[ωB97M-V//ωB97X-D3(BJ)] gas-phase ion-pair formation e⁻ + SnH3(NEt2) → SnH3⁻ + NEt2⁺ (rearranged) + e⁻ (remark: not checked against measurements): thermochemical reaction threshold ΔE(0 K) = 5.73 eV
[r2SCAN] one excess Ga atom in amorphous carbon hydrogenated to 36 at.% H, q = 0, average of the lowest-energy sites of the cells (remark: this method missed its lab check; the glass is a bond-switching model; charge or spin leaves the guest in some cells): nearest-neighbor distance of Ga = 1.73 angstrom
[TASK] O vacancy in the vicinity of the a-SiO2/a-Al2O3 interface, 5.2 Å from interface 1 in a-Al2O3, coordinated by 4 Al (remark: one site in one model; a nearby site is lower; a lower state of another sort isn't counted; includes a wider rearrangement of the stack; a lower structure may be missing; the same calculation in HSE06 missed its lab check): E(+2/0) − E_V, with E_V of amorphous Al2O3 = 3.88 eV
[PBEsol] α-cristobalite SiO2(101) with 4.9 single silanols per nm², band of the O-H stretch of weakly hydrogen-bonded OH bonded to Si (2 modes per cell) at the reacting site before the step O-HfCl3* + H2O → O-HfCl2(OH)* + HCl (earlier: HfCl4 binds at O-H and loses Cl as HCl), 1.6 nm² cell (remark: not checked against measurements): IR intensity per cell from the dynamic dipole normal to the surface = 140 km/mol
[r2SCAN] interstitial Ga in amorphous Al2O3, q = +2, average of the lowest-energy sites of the cells (remark: a learned potential made the glass): Ga Bader charge = 1.37 e, total magnetisation = 1 μ_B
[transition-state theory on rev-vdW-DF2//r²SCAN+rVV10] clean (0001) facet of Ru, reaction Ru(chd)(CO)3 → Ru(chd)(CO)2* + CO* (Ru(chd)(CO)3 = tricarbonyl(1,3-cyclohexadiene)ruthenium) at a full inhibitor layer of bis(dimethylamino)dimethylsilane (bound by SiMe2(NMe2)2 → SiC6H17N2* + ½ H2; 1.9 per nm²), in-plane cell area 1.57 nm², pressure of the gas 10 Pa (remark: not checked against measurements; from a constrained structure, not a true saddle; the inhibitors move aside, over an unknown barrier; the rate leaves out the wait in a deeper state, so may be far too fast; the top may be a constrained point on the way into the layer; with estimated vibrations): log10 of net reaction events per site per second at 150 °C, disregarding competing reactions = -10.7, log10 of net reaction events per site per second at 250 °C, disregarding competing reactions = -9.1, log10 of net reaction events per site per second at 350 °C, disregarding competing reactions = -7.9
[PBEsol] rutile TiO2 supercell (8 formula units) with 1 Al substituting for Ti and 1 F for O, most energetically favorable configuration examined, (101) film epitaxially constrained to the SnO2 lattice, symmetry P1, ideal rutile parent-cell axes (remark: the same calculation in r2SCAN+rVV10 missed its lab check; for one orientation of the dopants; the cell is polar, so this may be a frozen ferroelectric's response; r2SCAN+rVV10 missed a lab check of how strain shifts anatase's soft mode; undoped rutile TiO2 comes out much too soft): polar soft-mode frequency ω_SM along a = 181 cm^-1, polar soft-mode frequency ω_SM along b = 108 cm^-1, wavenumber of the soft transverse optical phonon polarised along c = 95 cm^-1, soft-mode dielectric strength normalised to the sum over all polar phonons (E ∥ a) = 0.45, fraction of the b-axis ionic permittivity due to the soft mode = 0.13, relative weight of the soft mode in the phonon part of the permittivity (E ∥ c) = 0.26
[transition-state theory on r²SCAN+rVV10] model ruthenium native oxide, disordered RuO2 on Ru(0001), OH density 3.8 per nm², reaction Hacac → acac* + H* (by O-H scission; Hacac = acetylacetone (enol)), in-plane cell area 1.57 nm², pressure of the gas 10 Pa (remark: this method missed its lab check on sticking probabilities; a lower path may exist; one patch of a glass that a learned potential made): log10 of the prefactor of the reaction from the adsorbed state in s⁻¹ at 250 °C = 13.0, log10(k/s⁻¹) from the adsorbed state at 250 °C = 9.7
[B3LYP-D4/C-PCM with 12 explicit outer waters] monoanion [Ta(C6H5O7)(OH)3]⁻ in water solution, octahedral, singlet, ligand bound by 1 alcohol O and 2 carboxyl O, protonated at carboxyl O; ligand, in any protonation state: citrate: mean bond length from Ta to the ligand's alcohol O = 2.028 Å, mean length of the Ta–O bonds to the ligand's carboxyl donors = 2.167 angstrom, average Ta–OH bond length = 1.908 angstrom, number of H-bonds donated by the solute to the outer waters = 3, H-bond count with outer waters (solute as acceptor) = 7
[rev-vdW-DF2] clean Si(111)-2×2 with adatoms, band of the symmetric B-H stretch of BH3 bonded to Si (one mode per cell) at the reacting site after the step B2H6(g) → BH3* + BH3(g) (at an adatom and the nearest rest atom (bare Si and bare Si)), simulation cell of 1.5 nm² (remark: the product may have lower forms): harmonic normal-mode frequency = 2325 cm^-1
[r²SCAN with half a core hole] a-In–Ga–Zn–O with cation ratio In:Ga:Zn = 2:1:2, O atom (neighbours Ga at 1.97 Å (which has 3 O), Zn at 2.01 Å (4 O), In at 2.15 Å (4 O), In at 2.32 Å (6 O); 2.5 Å from the defect) at an O vacancy (charge 0; the missing O was bonded to 1 In, 1 Ga and 1 Zn; nearest metals Ga at 1.5 Å, Zn at 1.6 Å, In at 2.2 Å, Zn at 3.3 Å and Zn at 3.4 Å), broadened by 1 eV, energy scale aligned to the experimental peak of ZnO (remark: such values missed their lab check; a learned potential made the glass): X-ray absorption onset E_onset at the O K edge (0.25 Mb criterion) = 530.72 eV, O K-edge XAS centroid (528–548 eV) = 538.36 eV, energy position of peak 1 of 3 in the O K-edge X-ray absorption near-edge structure = 531.4 eV, O K-edge XAS peak position (peak 2 of 3) = 535.2 eV, energy of the 3rd of 3 peaks in the O K-edge XAS spectrum = 537.7 eV
[ωB97M-V//PBE0-D3(BJ)] the gas-phase reaction SiHCl3 → SiCl2 + HCl: reaction enthalpy at 298 K = 221.8 kJ mol⁻¹, ΔG_rxn at 298 K and 1 bar = 176 kJ mol⁻¹, ΔG_rxn at 500 K and 1 bar = 144 kJ mol⁻¹, ΔG_rxn at 700 K and 1 bar = 114 kJ mol⁻¹
[DD-RSH-CAM] IGZO (ZnInGaO4) (R3m), Pt_{In} defect (remark: this charge state isn't settled): nearest-neighbor Pt-O distance (charge state +3) = 1.98 angstrom, platinum displacement from the lattice site in the +3 charge state = 0.05 angstrom, nearest-neighbor Pt-O distance (charge state +1) = 2.03 angstrom, platinum displacement from the lattice site in the +1 charge state = 0.00 angstrom, nearest-neighbor Pt-O distance (charge state 0) = 2.06 angstrom, platinum displacement from the lattice site in the 0 charge state = 0.02 angstrom
[r²SCAN+rVV10] bare (010) surface of NiSi (space group Pnma, b < a and b < c), surface Ni atom (bonded to H and 4 Si, and to Si of the adsorbate; 0.2 Å above the adsorbate-free surface's top heavy atom) beside intact adsorbed SiH2(NMe2)2, surface coverage 0.89 nm⁻² (remark: the thin slab distorts; the surface is metastable, as it has a lower form): interatomic distance between bonded Ni and H atoms = 1.60 angstrom, shortest Ni–Si bond length = 2.24 angstrom, maximum Ni–Si bond length = 2.39 angstrom, length of the Ni-Si bond to the adsorbed species = 2.22 angstrom
[transition-state theory on optB88-vdW//r²SCAN+rVV10] clean (110) facet of Mo, reaction [CHO2]* + Mo(CO)6 → [CHO2]Mo(CO)5* + CO at a full inhibitor layer of HCOOH (bound by HCOOH → CHO2* + ½ H2; 7.2 per nm²), less one molecule per cell,, in-plane cell area 1.54 nm², pressure of the gas 10 Pa (remark: not checked against measurements; with estimated vibrations): log10 of net reaction events per site per second at 150 °C, disregarding competing reactions = -11.7, log10 of net reaction events per site per second at 250 °C, disregarding competing reactions = -9.9, log10 of net reaction events per site per second at 350 °C, disregarding competing reactions = -8.6
[r2SCAN] diamond-cubic germanium, Mn_{Ge} defect, ground-state structure at each charge state q: one third of the trace of the isotropic elastic dipole tensor, Tr(P)/3, in the -2 charge state with the Fermi energy at the valence-band edge (positive if the defect expands the lattice) = 3.1 eV
[ωB97M-V//ωB97X-D3(BJ)] gaseous SbH2(NCO), name: dihydrido(isocyanato)antimony: ΔE for cation relaxation from the neutral equilibrium structure = -0.39 eV
[ωB97X-D3(BJ)] saddle point for the gas-phase CrO2Cl2 + H2O → CrO(OH)2Cl2 addition, singlet-state reaction: imaginary frequency ν‡ (absolute value) = 1330 cm^-1, Hirshfeld partial charge summed over the first reactant's atoms = -0.02 e
[r²SCAN+rVV10//rev-vdW-DF2] reaction 3 Ir(EtCp)(cod)(g) + 5 SiH3CH3(g) → Ir3Si5(s) + 3 cyclo[C(CHCH3)CHCHCHCH](g) + 3 CHCCCH(g) + 17/2 C2H2(g) + 23 H2(g), cod: 1,5-cyclooctadiene (remark: this method missed its lab check, putting depositions too far uphill): ΔE_rxn (electronic) = 39.68 eV, reaction free energy at 200 °C with each gas at 1 bar = 14.91 eV, reaction free energy at 300 °C with each gas at 1 bar = 10.70 eV, reaction free energy at 400 °C with each gas at 1 bar = 6.41 eV
[ωB97M-V//ωB97X-D3(BJ)] the gas-phase dissociative ionization e⁻ + TaClBr → TaBr + Cl⁺ + 2 e⁻ (remark: not checked against measurements; includes a large, rough spin-orbit shift; a ground state's spin is unsure): thermochemical reaction threshold ΔE(0 K) = 17.94 eV
[transition-state theory on rev-vdW-DF2//r²SCAN+rVV10] bare Co(0001), MoO2Cl2 adsorbed on a full inhibitor layer of aniline (bound by aniline → C6H6N* + ½ H2; 2.0 per nm²), 1.47 nm² cell, gas at 10 Pa (remark: not checked against measurements; the inhibitors move aside, over an unknown barrier; with estimated vibrations): log₁₀ of the equilibrium fractional surface coverage of the undissociated molecule at 400 °C, reactions excluded = -3.9
[PBEsol] monoclinic hafnium(IV) oxide (P21/c), Ni_{i} diffusion, path: the lowest for long-range travel within one plane, charge 0 (remark: not checked against measurements): migration energy = 1.88 eV, migration volume ΔV_m = ∂E_m/∂P = 7.8 Å^3, strain derivative of the migration barrier for biaxial strain in the (001) plane (tensile positive) = -118 meV/%, dE_m/dε (uniaxial stress ∥ [100], tensile ε > 0) = -64 meV/%
[ωB97M(2) with measured sublimation enthalpies and rev-vdW-DF2's formation energy of the solid] reaction Ti(CH3CH(CH3)O)4(g) + 4 SiHCl3(g) → TiSi2(s) + 2 SiCl4(g) + 4 CH3C(CH3)O(g) + 2 H2(g) + 4 HCl(g) (remark: the same calculation in ωB97M-V missed its lab check): 298 K reaction enthalpy = 7.66 eV
[ωB97M-V//ωB97X-D3(BJ)] gas-phase dissociation SiCl3(acac)⁺ (in loosely held pieces) → SiCl2(acac)⁺ + Cl, acac: acetylacetonato (remark: not checked against measurements): energy of dissociation at 0 K = 0.14 eV
[B2GP-PLYP-D3(BJ)//ωB97X-D3(BJ)] gas-phase dissociation Cr(acac) → Cr + acac, acac: acetylacetonato (remark: not checked against measurements): bond strength (BDE, 0 K) = 3.62 eV
[optB88-vdW//rev-vdW-DF2] surface step HfCl4* + H* → HfCl3* + HCl* on the Hf/N-terminated (100) face of HfN (remark: the same calculation in rev-vdW-DF2 missed its lab check; the program warned about an electronic state; freeing the products takes more than this barrier; probably too high; only an estimate, as no saddle converged; a reactant or product has no intact minimum): activation barrier from reactants adsorbed at infinite separation = 3.00 eV
[r²SCAN on r²SCAN+rVV10 geometries] clean RuAl(110) slab, Cl atom (bonded to Al and 2 Ru of the surface) of reacted TiCl4 (split into Cl3Ti (on Al and Ru) and Cl (on Al and Ru)), surface coverage 1.00 nm⁻² (remark: other products may be lower): Bader effective charge of chlorine in the ground state = -0.64 e, QTAIM charge of Cl in the presence of the core hole, including the hole's charge = -0.11 e, Bader electron gain ΔN of the adsorbate in response to core ionization (overestimates the transferred charge) = 0.54
[r2SCAN] a-In–Ga–Zn–O with cation ratio In:Ga:Zn = 2:2:1, O atom (of those within 4 Å) whose 1s level changes most at interstitial H (charge -1) (remark: such values missed their lab check; a learned potential made the glass; some sites aren't minima in HSE06; some sites include a lasting rearrangement of the glass; most sites probably have a lower form): site-averaged magnitude of C_Q for ¹⁷O (32 sites) = 4.05 MHz, smallest magnitude of C_Q = e²qQ/h for ¹⁷O among 32 sites = 1.38 MHz, maximum absolute nuclear quadrupole coupling constant C_Q of oxygen-17 among 32 sites = 6.19 MHz, SD (1σ) of abs(C_Q) for ¹⁷O over 32 sites = 1.41 MHz, mean magnitude of the ¹⁷O quadrupolar coupling constant C_Q over the 3 sites coordinated by 2 In and 1 Ga = 4.94 MHz, size of the quadrupole coupling C_Q of ¹⁷O (mean over the 3 sites where it's bonded to 3 In) = 4.98 MHz
[ωB97M-V//ωB97X-D3(BJ)] gaseous BH3(NMe3), name: trihydrido(trimethylamine)boron (remark: not checked against measurements): vertical ionization potential = 10.28 eV, adiabatic ionisation potential (AIP) = 8.75 eV
[DD-RSH-CAM] diarsenic triselenide (As2Se3) (C2/m), F_{Se} defect, 4i lattice site, nearest-neighbour shell of 3 As atoms, mean separation 2.64 Å (remark: this method missed its lab check): (+/-) CTL above the VBM = 0.58 eV, (+/-) CTL below the CBM = 0.36 eV
[r²SCAN+rVV10] CO adsorbed on bare GaAs(110), coverage 0.74 per nm², intact: total Bader charge summed over the adsorbate atoms, net of nuclear charge = -0.05 e, ΔE_vac on adsorption = -0.16 eV
[LAK on r²SCAN geometries] a-In-Zn-O (cation ratio In:Zn = 2:1), O atom (bonded to 1 In and 2 Zn; 2.63 Å from the defect) at an O vacancy holding two H (charge 0; as two H on metals; the missing O was bonded to 2 In and 2 Zn; nearest metals In at 2.1 Å, Zn at 2.2 Å, Zn at 2.3 Å, In at 2.3 Å and Zn at 3.3 Å) (remark: such values missed their lab check; a learned potential made the glass): ¹⁷O QCC (C_Q) = 3.65 MHz